First-principles data

Q: What does DFT-HSE06 give for Y₄CTe₂ in C2/m (remark: doubtful: the average over energy may be far from the value at the Fermi level itself, and can even change the other way)?
A: The electronic density of states near the Fermi level (within about 0.2 eV) is 0.358 states/eV per atom.

Task: estimate the r2SCAN+rVV10 result for Ti₃Ir₂NiInAl₂ in Amm2.
Answer: electronic density of states near the Fermi level (within about 0.2 eV) 0.244 states/eV per atom

Q: What does DFT-HSE06 give for Hf3Rh2CuGaAl2 in Amm2?
A: The electronic density of states near the Fermi level (within about 0.2 eV) is 0.167 states/eV per atom.

Q: What does DFT-PBEsol give for the (1 0 0) surface of ordered Ba₀.₅Sr₀.₅RuO₃ in I4̄2m (5.6 Å film)?
A: The electronic density of states near the Fermi level (within about 0.2 eV) is 0.660 states/eV per atom, the max. atomic spin moment ms is 0.000 Bohr magnetons and the DOS spin polarization near EF is -5.10 %.

Q: What does DFT-r2SCAN give for MgTi₂Nb in P4/mmm?
A: The electronic density of states near the Fermi level (within about 0.2 eV) is 1.233 states/eV per atom and the mean Fermi speed is 2.663 10⁵ m/s.

Q: What does vdW-DF-C09 give for Rh₃Sn₄ in R3̄m?
A: The electronic density of states near the Fermi level (within about 0.2 eV) is 0.446 states/eV per atom.

Task: estimate the HSEsol result for the (101̄1) surface of Co₂Cu₂Al in R3̄m (4.4 Å film).
Answer: electronic density of states near the Fermi level (within about 0.2 eV) 0.314 states/eV per atom, DOS spin polarization near EF -18.51 % and max. atomic spin moment ms 1.997 Bohr magnetons

Q: What does DFT-PBEsol give for the (0 1 0) surface of BaCu₂Al in Pmmn (13.9 Å film) (remark: doubtful)?
A: The electronic density of states near the Fermi level (within about 0.2 eV) is 0.587 states/eV per atom.

Task: estimate the DFT-HSE06 result for the (101) surface of Pt4Pd5Ge4 in I4/m (3.7 Å film).
Answer: electronic density of states near the Fermi level (within about 0.2 eV) 0.376 states/eV per atom

Task: estimate the DFT-r2SCAN result for the (0 1 0) surface of Au₂ZnAl₂ in Pmmn (8.7 Å film).
Answer: electronic density of states near the Fermi level (within about 0.2 eV) 0.332 states/eV per atom

Task: estimate the v2-sregTM result for the (112̄0) surface of MgSc₂O in R3m (6.4 Å film).
Answer: electronic density of states near the Fermi level (within about 0.2 eV) 0.917 states/eV per atom

Q: What does DFT (LDA) give for the (0 1 0) surface of PtPdSi₂ in Pmc2₁ (6.0 Å film)?
A: The electronic density of states near the Fermi level (within about 0.2 eV) is 0.481 states/eV per atom.

Q: What does DFT-PBEsol give for MgLa₂Y in I4̄m2?
A: The electronic density of states near the Fermi level (within about 0.2 eV) is 1.418 states/eV per atom, the mean Fermi speed is 2.739 10⁵ m/s, the G_Hill is 18.48 GPa, the isotropic Young's modulus in the Voigt–Reuss–Hill (VRH) scheme is 47.04 GPa, the stiffness matrix element C11 is 47.49 GPa and the stiffness matrix element C12 is 31.98 GPa.

Task: estimate the DFT-r2SCAN result for the (100) surface of CoPtPdNi in I-4m2 (7.5 Å film).
Answer: electronic density of states near the Fermi level (within about 0.2 eV) 0.874 states/eV per atom, DOS spin polarization near EF -65.37 % and max. atomic spin moment ms 2.252 Bohr magnetons

Q: What does DFT-HSE06 give for the (1 0 0) surface of Ti₂Co₂Cu in P4/mbm (13.3 Å film)?
A: The electronic density of states near the Fermi level (within about 0.2 eV) is 0.455 states/eV per atom.

Task: estimate the DFT-PBEsol result for the (010) surface of NbW2Mo in Immm (4.5 Å film).
Answer: electronic density of states near the Fermi level (within about 0.2 eV) 1.232 states/eV per atom

Q: What does DFT-r2SCAN give for the (1 0 0) surface of CaNiAgGe in P4/nmm (5.9 Å film) (remark: doubtful)?
A: The electronic density of states near the Fermi level (within about 0.2 eV) is 0.248 states/eV per atom.

Task: estimate the SG4 result for the (1 1 0) surface of MgHfNiCu in F4̄3m (4.4 Å film).
Answer: electronic density of states near the Fermi level (within about 0.2 eV) 0.863 states/eV per atom

Task: estimate the optB88-vdW result for a (112̄0)-oriented film of SrCu (about 8 Å thick).
Answer: electronic density of states near the Fermi level (within about 0.2 eV) 0.497 states/eV per atom

Q: What does DFT-r2SCAN give for the (100) surface of Gd2CuO4 in I4/mmm (5.8 Å film)?
A: The electronic density of states near the Fermi level (within about 0.2 eV) is 0.147 states/eV per atom, the DOS spin polarization near EF is 42.82 % and the max. atomic spin moment ms is 6.848 Bohr magnetons.

Task: estimate the r2SCAN+D4+SOC result for LaAuZn₂In in I4̄m2.
Answer: electronic density of states near the Fermi level (within about 0.2 eV) 0.622 states/eV per atom

Task: estimate the DFT-HSE06 result for the (0 0 1) surface of Au₅Ag₆Sn in Immm (12.3 Å film) (remark: doubtful).
Answer: electronic density of states near the Fermi level (within about 0.2 eV) 0.212 states/eV per atom

Task: estimate the DFT-r2SCAN result for ThCr2Si2-type SmCo₂Si₂.
Answer: electronic density of states near the Fermi level (within about 0.2 eV) 1.174 states/eV per atom, DOS spin polarization near EF 63.74 % and max. atomic spin moment ms 5.492 Bohr magnetons

Q: What does DFT-HSE06 give for the (0 0 1) surface of ZrTa₅Ru₆ in P2/m (20.4 Å film)?
A: The electronic density of states near the Fermi level (within about 0.2 eV) is 0.498 states/eV per atom.

Q: What does optB88-vdW give for the (112̄0) surface of Ta₂NbCN₂ in P3m1 (5.9 Å film)?
A: The electronic density of states near the Fermi level (within about 0.2 eV) is 0.553 states/eV per atom.

Task: estimate the r2SCAN+D3(BJ)-ATM result for the (1 1 0) surface of Rh₂ZnGe in P4/mmm (8.5 Å film) (remark: doubtful).
Answer: electronic density of states near the Fermi level (within about 0.2 eV) 0.411 states/eV per atom

Q: What does DFT-PBEsol give for Sc₄C₂F in R3̄m?
A: The electronic density of states near the Fermi level (within about 0.2 eV) is 0.642 states/eV per atom, the stiffness matrix element C11 is 218.7 GPa, the stiffness matrix element C12 is 65.98 GPa, the stiffness matrix element C13 is 34.23 GPa, the stiffness matrix element C33 is 148.1 GPa and the stiffness matrix element C44 is -8.48 GPa.

Task: estimate the DFT-r2SCAN result for the (100) surface of Co2Pd6Ni in Fmmm (3.8 Å film).
Answer: electronic density of states near the Fermi level (within about 0.2 eV) 0.907 states/eV per atom, DOS spin polarization near EF -60.16 % and max. atomic spin moment ms 2.326 Bohr magnetons

Q: What does BEEF-vdW give for the (101̄1) surface of Pd₄Ag in R3̄m (7.1 Å film)?
A: The electronic density of states near the Fermi level (within about 0.2 eV) is 1.787 states/eV per atom.

Task: estimate the AM05 result for the (0 1 0) surface of PtSeTe in P2₁/m (7.8 Å film) (remark: doubtful).
Answer: electronic density of states near the Fermi level (within about 0.2 eV) 0.586 states/eV per atom

Q: What does DFT (LDA) give for FePt₃Ni₄ in Immm?
A: The electronic density of states near the Fermi level (within about 0.2 eV) is 1.220 states/eV per atom, the DOS spin polarization near EF is -53.64 % and the max. atomic spin moment ms is 3.057 Bohr magnetons.

Task: estimate the OFR2 result for a two-dimensional crystal of Bi₃S₄ in R3̄m (2 layers).
Answer: electronic density of states near the Fermi level (within about 0.2 eV) 0.324 states/eV per atom